DFT results

[r2SCAN+SOC] monoclinic Cu4Ge2SSeTe4 (Cm, monoclinic): average DOS within approximately ±0.4 eV of the Fermi level = 0.269 states/eV per atom
[DFT-PBEsol] tetragonal CoSi2WZr (I-4m2, tetragonal), Mo_W, sublattice concentration 1/5: length of lattice vector a = 3.734 Å, c lattice constant = 10.69 Å, mean dopant–neighbour distance over the 8 closest atoms = 2.531 Å, atomic volume change ΔΩ/Ω0 = -0.069 %
[DFT-r2SCAN] trigonal Fe2HfO9Sr3 (P-3m1, trigonal), Mn_Fe, sublattice concentration 1/6: substitution energy E_sub = -1.7 eV
[MVS] Nb3Al2C (P4132), (001) surface, 5.3 Å film: work function Φ = 3.8 eV
[DFT-PBEsol] LiNbO3-type ZnGeO3 (R3c), Ag substituting for Ge, 1 in 8: calculated largest spacing between adjacent energy levels near the Fermi level = 0.876 eV, calculated HOMO-LUMO energy gap ΔEHL = 0.000 eV
[DFT-PBEsol] orthorhombic Ir6LaSi6Sr2 (Fmmm, orthorhombic) (remark: doubtful: it relaxed to a cell whose proportions differ from the given one's by over 8%): heat of formation = -1.0 eV atom⁻¹
[r2SCAN+SOC] tetragonal Al3Ga4Sr2Zn (P-4m2, tetragonal), neutral V_Sr, 30-atom supercell, referenced to the pure elements (remark: doubtful: it includes the strain energy of another functional's geometry): defect formation enthalpy ΔHf = 3.2 eV
[DFT-PBEsol] TiCo (Pnma), (010) surface, 8.1 Å film (remark: doubtful: this method may have relaxed the cell to another structure than the given one): E_surf = 2.6 J m⁻²
[HISS] hexagonal Hf6Sn2Zn (P-62m, hexagonal), (10-10)-oriented surface, 6.6 Å slab (remark: doubtful: it includes the strain energy of another functional's geometry): E_surf = 2.1 J m⁻²
[mBEEF] AlSb, Br_Sb, sublattice concentration 1/16: calculated largest spacing between adjacent energy levels near the Fermi level = 1.241 eV, calculated HOMO-LUMO energy gap ΔEHL = 0.158 eV; vs experiment: undoped AlSb (cubic, F-43m): band gap = 1.62 eV (298 K)
[MACE-MPA-0 (machine-learned potential)] orthorhombic GeNiPd5Si2 (Amm2, orthorhombic): frequency of the lowest Γ-point optical mode (negative values denote imaginary frequencies) = 56.30 1/cm
[DFT-HSE06] Pb6S4SeTe (Cm), P substituting for S (site 4 of 4), 1 in 12 (remark: doubtful: it includes the strain energy of another functional's geometry): substitution energy E_sub = 2.3 eV
[DFT-r2SCAN] trigonal C3Nb2SiV2 (P3m1, trigonal), Ti_V (site 3 of 4), doped with 25% titanium: length of lattice vector a = 3.079 Å, c lattice constant = 22.41 Å, mean dopant–neighbour distance over the 6 closest atoms = 2.177 Å, atomic volume change ΔΩ/Ω0 = 1.217 %
[DD-PBE0] monoclinic Li2MnO6Te (C2, monoclinic): calculated largest spacing between adjacent energy levels near the Fermi level = 4.123 eV, calculated HOMO-LUMO energy gap ΔEHL = 4.123 eV, largest on-site spin moment = 2.717 μ_B
[DFT-PBEsol] trigonal AgCuIn2Ni2 (P3m1, trigonal): heat of formation = 0.0 eV atom⁻¹
[DFT-r2SCAN] monoclinic Al2Ge2O7 (P21/c, monoclinic), (010)-oriented surface, 4.8 Å slab: calculated direct gap Eg,dir = 3.710 eV